Simulation summary

| compound | symmetry | case | theory | remark | result |
|---|---|---|---|---|---|
| Hf3Zr3In | P63/m | Pb substituting for In, 1 in 4 | rev-vdW-DF2 | - | density of states N(E) averaged over approximately EF ± 0.4 eV 1.046 states/eV per atom |
| Fe4Pt3Co | P-1 | - | HSE | - | density of states N(E) averaged over approximately EF ± 0.4 eV 0.326 states/eV per atom; near-EF spin polarization -49.28 %; largest atomic spin magnetic moment 3.513 Bohr magnetons |
| Mg2Hf2Pt3 | R3m, no. 160 | Ag_Mg (13-fold site), 1/8 substitution | HSE | doubtful | density of states N(E) averaged over approximately EF ± 0.4 eV 0.307 states/eV per atom |
| IrSn2 | Fm-3m | In substituting for Ir, 1 in 8 | optB88-vdW | - | density of states N(E) averaged over approximately EF ± 0.4 eV 0.357 states/eV per atom |
| PdRh2Se4 | I41/amd | neutral Rh vacancy, 28-atom cell | GGA-PBEsol | - | density of states N(E) averaged over approximately EF ± 0.4 eV 0.564 states/eV per atom |
| Sr3ZnN | Pm-3m, no. 221 | - | r²SCAN | - | density of states N(E) averaged over approximately EF ± 0.4 eV 0.707 states/eV per atom |
| MoPAs | C2/m | neutral As vacancy, 36-atom cell | r²SCAN | - | density of states N(E) averaged over approximately EF ± 0.4 eV 0.385 states/eV per atom |
| Sc2ZrPd3 | P4/mmm, no. 123 | - | HISS | - | density of states N(E) averaged over approximately EF ± 0.4 eV 0.631 states/eV per atom |
| Hf3Zr3Ti2N8 | Cm | neutral N vacancy (next to 2 Hf, 2 Ti and 2 Zr), 48-atom cell | r²SCAN+SOC | - | density of states N(E) averaged over approximately EF ± 0.4 eV 0.365 states/eV per atom |
| TiW2NbSe8 | P-6m2, no. 187 | In_W, with 12.5% indium | N12-SX | - | density of states N(E) averaged over approximately EF ± 0.4 eV 0.305 states/eV per atom |
| Hf2ZnSi | P-1, no. 2 | - | r²SCAN | - | density of states N(E) averaged over approximately EF ± 0.4 eV 0.509 states/eV per atom |
| Ca2RhPt3 | R-3m | neutral O interstitial, 24-atom cell | r²SCAN+D3(BJ)-ATM | - | density of states N(E) averaged over approximately EF ± 0.4 eV 0.466 states/eV per atom |
| MgHfCu4 | F-43m | Co substituting for Cu, 1 in 16 | GGA-PBEsol | - | density of states N(E) averaged over approximately EF ± 0.4 eV 0.492 states/eV per atom |
| Mo6ScCo17 | C2, no. 5 | - | GGA-PBEsol | - | density of states N(E) averaged over approximately EF ± 0.4 eV 1.007 states/eV per atom |
| γ-CuTi-type TiAg | - | Pb_Ti, 1/16 substitution | r²SCAN+SOC | - | density of states N(E) averaged over approximately EF ± 0.4 eV 0.540 states/eV per atom |
| Ca3Mg7In4 | P-1 | Ba substituting for Ca (18-fold site), 1 in 6 | r²SCAN | - | density of states N(E) averaged over approximately EF ± 0.4 eV 0.453 states/eV per atom |